Computed values

crystal; symmetry; theory; result
Zn2GeS4; #121; a calculation of effective masses (r2SCAN on HSE06's structure, without spin-orbit coupling); "electron mass in the lightest direction 0.29 mₑ; electron mass in the heaviest direction 0.38 mₑ; density-of-states mass of the electrons 0.31 mₑ; electrons' distance to the next band at their edge 0.85 eV; electrons' least distance to the next band, among the states near their edge 0.79 eV; distance from the electrons' edge to the other spin's 0.00 eV"
ScGeSe3; R-3; r2SCAN; "electron mass in the lightest direction 0.68 mₑ; density-of-states mass of the electrons 4.10 mₑ; electrons' distance to the next band at their edge 0.83 eV; electrons' least distance to the next band, among the states near their edge 0.73 eV; distance from the electrons' edge to the other spin's 0.00 eV; hole mass in the lightest direction 1.88 mₑ"